Calculated properties

r²SCAN run on Cs₂NaAu₃(CN)₆ in P6₃/mmc finished: highest polar longitudinal optical phonon frequency = 2215 cm⁻¹
r²SCAN run on MgAlON in Pca2₁ finished: position of the strongest Raman peak = 367 cm⁻¹, area % of the strongest Raman peak = 14, absolute Raman efficiency of the dominant peak = 14 ×10⁻⁹ per cm per sr, total Raman scattering efficiency = 100 ×10⁻⁹ per cm per sr, orientationally averaged clamped-ion permittivity = 3.49
HSE06 run on CsLaS₂ (cesium lanthanum sulfide) in R3̄m finished: electronic dielectric constant = 4.32, refraction index = 2.08, Δn = 0.143, sub-gap reflectivity R = 0.123, electronic polarizability = 16.2 Å³ per formula unit
r²SCAN + spin-orbit coupling run on ZnPt₃O₆ (zinc platinum oxide) in Cmmm (remark: The undoped crystal's own electrons and holes change the coefficient by 10 μV/K or more up to 10¹⁹ per cm³ at 600 K and up to 10²⁰ at 900 K, and the second set's often at heavier doping and lower temperature too. Those values hang on the gap, and on giving electrons and holes the same relaxation time. r2SCAN usually makes a gap too narrow. HSE06 gives these bands a gap of 1.12 eV) finished: Seebeck coefficient α at 300 K without doping = 544 uV/K, Seebeck coefficient α at 600 K without doping = 316 uV/K, Seebeck coefficient α at 900 K without doping = 223 uV/K
r²SCAN run on CaGeIrO₆ in P3̄1c, absolute temperature 600 K finished: percentage ratio of third-order to harmonic forces under classical thermal sampling = 19, percent 4-phonon contribution to τ⁻¹ of heat-carrying phonons = 7, percentage of κ_lat carried by phonon coherences = 8
r²SCAN run on Au₃ScO₆ (gold scandium oxide) in P1̄ finished: mean phonon frequency ⟨ω⟩ for Au atoms = 157 cm⁻¹, mean phonon frequency ⟨ω⟩ for Sc atoms = 253 cm⁻¹, mean phonon frequency ⟨ω⟩ for O atoms = 473 cm⁻¹
r²SCAN run on CaZr₄(PO₄)₆ in R3̄ finished: position of the strongest Raman peak = 1012 cm⁻¹, area % of the strongest Raman peak = 11, absolute Raman efficiency of the dominant peak = 37 ×10⁻⁹ per cm per sr, total Raman scattering efficiency = 320 ×10⁻⁹ per cm per sr, orientationally averaged clamped-ion permittivity = 2.87
r²SCAN+U and HSE06 run on MnO₂ (manganese oxide) in P4₂/m finished: strongest IR peak position = 474 cm⁻¹, IIR of the strongest band = 845 km/mol, total infrared absorption intensity = 3350 km/mol, highest polar longitudinal optical phonon frequency = 800 cm⁻¹